Computed values

Si-O hydrolysis step in acidic wet etching of SiO2 (modeled by the Si(OSiH3)(OH)2-OSiH3 cluster) with aqueous H3O⁺, no further explicit solvent waters, etchant at 1 M, associative pathway; DLPNO-CCSD(T)/CBS//B3LYP-D4 plus ωB97M-V/SMD solvation (remark: this method missed its lab check; with so few waters the barrier may be far off); overall free-energy barrier ΔG‡ (25 °C, largest climb from the reactants or any earlier minimum) 78.4 kJ mol⁻¹; lg(k/s⁻¹) per bond from Eyring theory at 25 °C and c(etchant) = 1 mol/L -0.9
F⁻-mediated aqueous cleavage, with NH4⁺, of the Si-Si bond of Si(OH)2-Si on a cage edge, in a ten-atom silicon cluster model capped with H mimicking a (100) face, associative mechanism, 3 additional explicit waters, preformed etchant complex at 1 mol/L; PBE0-D3(BJ)/SMD//B3LYP-D4 (remark: this method missed its lab check); overall free-energy barrier ΔG‡ (25 °C, largest climb from the reactants or any earlier minimum) 37.8 kJ mol⁻¹; base-10 logarithm of the per-bond Eyring rate in s⁻¹ at 25 °C and a pre-associated etchant concentration of 1 mol L⁻¹ 6.2
Si-N bond breaking by HF2⁻(aq) in SiCN modeled as a SiF3-NHCH3 cluster, plus 3 explicit H2O, etchant conc. 1 M, proceeding associatively on a path other than the lowest found; ωB97M-V/SMD//B3LYP-D4 (remark: this method missed its lab check; ωB97M-V's Si-N barriers are far below those from measured etch rates); overall free-energy barrier ΔG‡ (25 °C, largest climb from the reactants or any earlier minimum) 59.8 kJ mol⁻¹
Si–N bond-breaking reaction of Si(NH2)(OH)2-NHSiH3 (a cluster representing silicon nitride) with HF and H3PO4 in water, associative mechanism, not the lowest pathway located, 3 additional explicit waters, preformed etchant complex at 1 mol/L; ωB97M-V/SMD//B3LYP-D4 (remark: this method missed its lab check; rough, as a constrained structure stands in for a saddle; ωB97M-V's Si-N barriers are far below those from measured etch rates); overall free-energy barrier ΔG‡ (25 °C, largest climb from the reactants or any earlier minimum) 28.5 kJ mol⁻¹
oxidation in aqueous solution of the Si-Si bond in Si(OH)2-Si on an edge of a ten-silicon-atom cage capped with H, mimicking a (100) face, by H2O2 together with HF, extra explicit H2O: 3, etchant: 1 M and preassociated, oxidation: multistep; ωB97M-V/SMD//B3LYP-D4 (remark: this method missed its lab check); overall free-energy barrier ΔG‡ (25 °C, largest climb from the reactants or any earlier minimum) 85.6 kJ mol⁻¹; base-10 logarithm of the per-bond Eyring rate in s⁻¹ at 25 °C and a pre-associated etchant concentration of 1 mol L⁻¹ -2.2
Si–Si bond cleavage by water in the Si cluster model Si(SiH3)F2-SiH3 in the aqueous phase, extra explicit H2O: 2, medium: pure water, mechanism: associative; LC-ωPBE-D3(BJ)/SMD//B3LYP-D4 (remark: this method missed its lab check); overall free-energy barrier ΔG‡ (25 °C, largest climb from the reactants or any earlier minimum) 109.5 kJ mol⁻¹; log10 of the per-bond transition state theory rate in s⁻¹ at 25 °C in pure H2O -6.4
the aqueous cleavage of the Si-H bond of Si(OH)-H on an edge of a ten-atom cage cut from silicon and capped with H, as on a (100) face (a cluster model of silicon) by water (helped by NH3), 3 further explicit waters, etchant at 1 mol/L, associative path; LC-ωPBE-D3(BJ)/SMD//B3LYP-D4 (remark: this method missed its lab check; rough, as its top isn't a saddle); overall free-energy barrier ΔG‡ (25 °C, largest climb from the reactants or any earlier minimum) 75.8 kJ mol⁻¹; lg(k/s⁻¹) per bond from Eyring theory at 25 °C and c(etchant) = 1 mol/L -0.5
the aqueous oxidation of the Ge-Si bond of Ge(OH)3-SiH3 (a cluster model of SiGe) by HO2⁻, 3 further explicit waters, etchant at 1 mol/L, multistep oxidation; ωB97M-V/SMD//B3LYP-D4 (remark: this method missed its lab check; ωB97M-V's barriers for Ge and SiGe are far above those from measured etch rates); free energy of activation ΔG_act (25 °C, max. rise from reactants or any prior minimum, even off-path) 79.2 kJ mol⁻¹; lg(k/s⁻¹) per bond from Eyring theory at 25 °C and c(etchant) = 1 mol/L -1.1
wet HF + HCl etching of the Si–O bond in Si(OH)2–O of the cyclic strained-SiO2 model Si(OH)2O(SiH2O)2, aqueous, associative mechanism, 3 additional explicit waters, preformed etchant complex at 1 mol/L; LC-ωPBE-D3(BJ)/SMD//B3LYP-D4 (remark: this method missed its lab check); overall free-energy barrier ΔG‡ (25 °C, largest climb from the reactants or any earlier minimum) 61.7 kJ mol⁻¹; base-10 logarithm of the per-bond Eyring rate in s⁻¹ at 25 °C and a pre-associated etchant concentration of 1 mol L⁻¹ 2.0
Si-O hydrolysis step in acidic wet etching of SiO2 (modeled by the Si(OH)F2-OSiH3 cluster) with aqueous H3O⁺, 4 added explicit waters, c(etchant) = 1 mol/L, along the associative path; LC-ωPBE-D3(BJ)/SMD//B3LYP-D4 (remark: this method missed its lab check; probably too high, as the hydronium must stay beside the bond); overall free-energy barrier ΔG‡ (25 °C, largest climb from the reactants or any earlier minimum) 63.9 kJ mol⁻¹; lg(k/s⁻¹) per bond from Eyring theory at 25 °C and c(etchant) = 1 mol/L 1.6
the aqueous cleavage of the Si-N bond of Si(NH2)2(OH)-NH2 (a cluster model of silicon nitride) by HO2⁻ (keeping its O-O bond), 3 further explicit waters, etchant at 1 mol/L, associative path; ωB97M-V/SMD//B3LYP-D4 (remark: this method missed its lab check; ωB97M-V's Si-N barriers are far below those from measured etch rates); overall free-energy barrier ΔG‡ (25 °C, largest climb from the reactants or any earlier minimum) 38.2 kJ mol⁻¹; lg(k/s⁻¹) per bond from Eyring theory at 25 °C and c(etchant) = 1 mol/L 6.1; decimal logarithm of the second-order Eyring rate coefficient per bond in dm³ mol⁻¹ s⁻¹ at 25 °C and infinite dilution 6.1
aqueous cleavage of the Si-O bond of Si(OH)2F-OH by F⁻ with NH4⁺, associative mechanism, 3 additional explicit waters, preformed etchant complex at 1 mol/L; DLPNO-CCSD(T)/CBS//B3LYP-D4 plus ωB97M-V/SMD solvation (remark: this method missed its lab check); overall free-energy barrier ΔG‡ (25 °C, largest climb from the reactants or any earlier minimum) 50.7 kJ mol⁻¹; base-10 logarithm of the per-bond Eyring rate in s⁻¹ at 25 °C and a pre-associated etchant concentration of 1 mol L⁻¹ 3.9
aqueous cleavage of the Sn-O bond of Sn(OH)3-OSn(OH)2CH3 (a cluster model of a tin-oxo resist) by F⁻, 3 additional explicit water molecules, 1 M etchant, pathway in which the metal first binds the incoming group; ωB97M-V/SMD//B3LYP-D4 (remark: this method missed its lab check; the metal has fewer neighbors than in many solids, so may react far more easily than its film; the metal may hold too few waters; ωB97M-V's barriers on metals are below measured ones; forms with a further bridge, which can be much lower, were left out); overall free-energy barrier ΔG‡ (25 °C, largest climb from the reactants or any earlier minimum) 40.5 kJ mol⁻¹; lg(k/s⁻¹) per bond from Eyring theory at 25 °C and c(etchant) = 1 mol/L 5.7
Ge–O bond cleavage by aqueous F⁻ in Ge(OH)F2-OSiH3 (a cluster model of SiGe oxide), plus 3 explicit H2O, etchant conc. 1 M, proceeding associatively on a path other than the lowest found; PBE0-D3(BJ)/SMD//B3LYP-D4 (remark: this method missed its lab check); overall free-energy barrier ΔG‡ (25 °C, largest climb from the reactants or any earlier minimum) 35.6 kJ mol⁻¹
the aqueous cleavage of the Al-P bond of Al(OH)2(H2O)-PH2 (a cluster model of AlP) by water, 3 further explicit waters, in pure water, hydrolysis; ωB97M-V/SMD//B3LYP-D4 (remark: this method missed its lab check; the metal has fewer neighbors than in many solids, so may react far more easily than its film; the metal may hold too few waters; ωB97M-V's barriers on metals are below measured ones); overall free-energy barrier ΔG‡ (25 °C, largest climb from the reactants or any earlier minimum) 47.4 kJ mol⁻¹; log10 of the per-bond transition state theory rate in s⁻¹ at 25 °C in pure H2O 4.5
breaking of the Hf-O bond by HCl(aq) in hafnium silicate modeled as the cluster HfF3-OSi(OH)3, 3 extra explicit H2O, [etchant] = 1 M (pre-associated), not the lowest path found, metal first coordinates the incoming group; ωB97M-V/SMD//B3LYP-D4 (remark: this method missed its lab check; the metal has fewer neighbors than in many solids, so may react far more easily than its film; the metal may hold too few waters; ωB97M-V's barriers on metals are below measured ones; forms with a further bridge, which can be much lower, were left out); overall free-energy barrier ΔG‡ (25 °C, largest climb from the reactants or any earlier minimum) 43.2 kJ mol⁻¹
oxidation of the Ge–Si bond in the SiGe cluster model GeH2(SiH3)-SiH3 by H2O2 in aqueous solution, 1 additional explicit water molecule(s), etchant 1 mol/L, stepwise oxidation; r²SCAN-D4/SMD//B3LYP-D4 (remark: this method missed its lab check; ωB97M-V's barriers for Ge and SiGe are far above those from measured etch rates); overall free-energy barrier ΔG‡ (25 °C, largest climb from the reactants or any earlier minimum) 134.3 kJ mol⁻¹; lg(k/s⁻¹) per bond from Eyring theory at 25 °C and c(etchant) = 1 mol/L -10.7
H3PO4-induced splitting of Si(OSiH3)F2-OSiH3 (SiO2 model cluster) at its Si–O bond under aqueous conditions, no further explicit solvent waters, etchant at 1 M, associative pathway; LC-ωPBE-D3(BJ)/SMD//B3LYP-D4 (remark: this method missed its lab check); overall free-energy barrier ΔG‡ (25 °C, largest climb from the reactants or any earlier minimum) 57.1 kJ mol⁻¹; lg(k/s⁻¹) per bond from Eyring theory at 25 °C and c(etchant) = 1 mol/L 2.8
splitting of the Si-H bond of the SiGeSn model compound Si(SiH3)(SnH3)(OH)-H by the F⁻ anion in water, 3 added explicit waters, c(etchant) = 1 mol/L, along the associative path; ωB97M-V/SMD//B3LYP-D4 (remark: this method missed its lab check); overall free-energy barrier ΔG‡ (25 °C, largest climb from the reactants or any earlier minimum) 88.1 kJ mol⁻¹; lg(k/s⁻¹) per bond from Eyring theory at 25 °C and c(etchant) = 1 mol/L -2.6; decimal logarithm of the second-order Eyring rate coefficient per bond in dm³ mol⁻¹ s⁻¹ at 25 °C and infinite dilution -2.6
Si-O bond breaking by HF2⁻(aq) in SiO2 modeled as a Si(OSiH3)F2-OSiH3 cluster, 4 added explicit waters, c(etchant) = 1 mol/L, along the associative path; PBE0-D3(BJ)/SMD//B3LYP-D4 (remark: this method missed its lab check; rough, as its top isn't a saddle); overall free-energy barrier ΔG‡ (25 °C, largest climb from the reactants or any earlier minimum) 32.8 kJ mol⁻¹; lg(k/s⁻¹) per bond from Eyring theory at 25 °C and c(etchant) = 1 mol/L 7.1
H3PO4-induced splitting of Ti(OH)3-OTi(OH)3 (TiO2 model cluster) at its Ti–O bond under aqueous conditions, no added explicit waters, c(etchant) = 1 mol dm⁻³, path starting with coordination of the new group to the metal; ωB97M-V/SMD//B3LYP-D4 (remark: this method missed its lab check; the metal has fewer neighbors than in many solids, so may react far more easily than its film; the metal may hold too few waters; ωB97M-V's barriers on metals are below measured ones; forms with a further bridge, which can be much lower, were left out); overall free-energy barrier ΔG‡ (25 °C, largest climb from the reactants or any earlier minimum) 58.5 kJ mol⁻¹; lg(k/s⁻¹) per bond from Eyring theory at 25 °C and c(etchant) = 1 mol/L 2.5
aqueous oxidation of the Si-Si bond of SiH(OSiH3)2-SiH3 (a cluster model of silicon's native oxide) by H2O2 with F⁻, extra explicit H2O: 3, etchant: 1 M and preassociated, oxidation: multistep; ωB97M-V/SMD//B3LYP-D4 (remark: this method missed its lab check); overall free-energy barrier ΔG‡ (25 °C, largest climb from the reactants or any earlier minimum) 73.4 kJ mol⁻¹; base-10 logarithm of the per-bond Eyring rate in s⁻¹ at 25 °C and a pre-associated etchant concentration of 1 mol L⁻¹ -0.1
aqueous reaction of HF with GeF3-NH2 (a model cluster for the oxidised surface of germanium nitride) that breaks the Ge–N bond, 3 added explicit waters, c(etchant) = 1 mol/L, along the associative path; LC-ωPBE-D3(BJ)/SMD//B3LYP-D4 (remark: this method missed its lab check); overall free-energy barrier ΔG‡ (25 °C, largest climb from the reactants or any earlier minimum) 95.3 kJ mol⁻¹; lg(k/s⁻¹) per bond from Eyring theory at 25 °C and c(etchant) = 1 mol/L -3.9
HF-induced splitting of In(OH)2(H2O)-PH2 (InP model cluster) at its In–P bond under aqueous conditions, 2 additional explicit water molecules, 1 M etchant, pathway in which the metal first binds the incoming group; LC-ωPBE-D3(BJ)/SMD//B3LYP-D4 (remark: this method missed its lab check; the metal has fewer neighbors than in many solids, so may react far more easily than its film; the metal may hold too few waters; ωB97M-V's barriers on metals are below measured ones); free energy of activation ΔG_act (25 °C, max. rise from reactants or any prior minimum, even off-path) 80.0 kJ mol⁻¹; lg(k/s⁻¹) per bond from Eyring theory at 25 °C and c(etchant) = 1 mol/L -1.2
Ga(NH2)2(NH3)-NHGa(NH2)2(NH3) + H2O2(aq) Ga-N bond-cleavage step without O-O scission, on a cluster model of GaN, 3 additional explicit water molecules, 1 M etchant, pathway in which the metal first binds the incoming group; LC-ωPBE-D3(BJ)/SMD//B3LYP-D4 (remark: this method missed its lab check; the metal has fewer neighbors than in many solids, so may react far more easily than its film; the metal may hold too few waters; ωB97M-V's barriers on metals are below measured ones; forms with a further bridge, which can be much lower, were left out); overall free-energy barrier ΔG‡ (25 °C, largest climb from the reactants or any earlier minimum) 42.6 kJ mol⁻¹; lg(k/s⁻¹) per bond from Eyring theory at 25 °C and c(etchant) = 1 mol/L 5.3
aqueous hydrolysis of the silicon–nitrogen bond by H2O in silicon nitride modeled as the SiF3-N(SiH3)2 cluster, extra explicit H2O: 6, medium: pure water, mechanism: associative; LC-ωPBE-D3(BJ)/SMD//B3LYP-D4 (remark: this method missed its lab check; the vibrations don't confirm a saddle; ωB97M-V's Si-N barriers are far below those from measured etch rates); overall free-energy barrier ΔG‡ (25 °C, largest climb from the reactants or any earlier minimum) 36.9 kJ mol⁻¹; log10 of the per-bond transition state theory rate in s⁻¹ at 25 °C in pure H2O 6.3
the aqueous cleavage of the In-N bond of In(OH)2(H2O)-NHIn(OH)2(H2O) (a cluster model of InN) by acid hydrolysis with H3O⁺, 3 further explicit waters, etchant at 1 mol/L, hydrolysis; PBE0-D3(BJ)/SMD//B3LYP-D4 (remark: this method missed its lab check; the metal has fewer neighbors than in many solids, so may react far more easily than its film; the metal may hold too few waters; ωB97M-V's barriers on metals are below measured ones; forms with a further bridge, which can be much lower, were left out); overall free-energy barrier ΔG‡ (25 °C, largest climb from the reactants or any earlier minimum) 82.3 kJ mol⁻¹; lg(k/s⁻¹) per bond from Eyring theory at 25 °C and c(etchant) = 1 mol/L -1.6
acid hydrolysis of the Ge–O bond in GeF3-OSiH3 (a cluster model of SiGe oxide) with aqueous H3O⁺, 3 added explicit waters, c(etchant) = 1 mol/L, along the associative path; PBE0-D3(BJ)/SMD//B3LYP-D4 (remark: this method missed its lab check); overall free-energy barrier ΔG‡ (25 °C, largest climb from the reactants or any earlier minimum) 48.7 kJ mol⁻¹; lg(k/s⁻¹) per bond from Eyring theory at 25 °C and c(etchant) = 1 mol/L 4.3
hydrated HF and H3O⁺ cleaving the Ge-Ge bond of GeH(GeH3)(OH)-GeH3, a cluster model of Ge, 3 extra waters included explicitly, relative to the preassociated etchant at 1 M, direct path without adduct, other than the lowest found; ωB97M-V/C-PCM//B3LYP-D4 (remark: this method missed its lab check; the vibrations don't confirm a saddle; ωB97M-V's barriers for Ge and SiGe are far above those from measured etch rates); overall free-energy barrier ΔG‡ (25 °C, largest climb from the reactants or any earlier minimum) 166.7 kJ mol⁻¹
aqueous cleavage of the Zn-O bond of Zn(OH)(H2O)2-OSn(OH)3 (a cluster model of an oxide of In, Ga, Zn or Sn, such as IGZO or ITO) by H2O2 (keeping its O-O bond), 3 additional explicit water molecules, 1 M etchant, pathway in which the metal first binds the incoming group; ωB97M-V/C-PCM//B3LYP-D4 (remark: this method missed its lab check; the metal has fewer neighbors than in many solids, so may react far more easily than its film; the metal may hold too few waters; ωB97M-V's barriers on metals are below measured ones; forms with a further bridge, which can be much lower, were left out); overall free-energy barrier ΔG‡ (25 °C, largest climb from the reactants or any earlier minimum) 39.6 kJ mol⁻¹; lg(k/s⁻¹) per bond from Eyring theory at 25 °C and c(etchant) = 1 mol/L 5.9
aqueous-phase scission of the Si-O linkage by F⁻ in the Si(CH3)(OH)2-OSiH3 cluster representing a low-κ organosilicate dielectric, 2 added explicit waters, c(etchant) = 1 mol/L, along the associative path; ωB97M-V/C-PCM//B3LYP-D4 (remark: this method missed its lab check); overall free-energy barrier ΔG‡ (25 °C, largest climb from the reactants or any earlier minimum) 47.8 kJ mol⁻¹; lg(k/s⁻¹) per bond from Eyring theory at 25 °C and c(etchant) = 1 mol/L 4.4
H3PO4-promoted aqueous hydrolysis of the Si-Si bond of SiH2(OH)-SiH3 (Si cluster model), direct reaction in 1 M etchant without forming an adduct, 3 extra explicit solvent waters; LC-ωPBE-D3(BJ)/SMD//B3LYP-D4 (remark: this method missed its lab check); overall free-energy barrier ΔG‡ (25 °C, largest climb from the reactants or any earlier minimum) 129.0 kJ mol⁻¹; lg(k/s⁻¹) per bond from Eyring theory at 25 °C and c(etchant) = 1 mol/L -9.8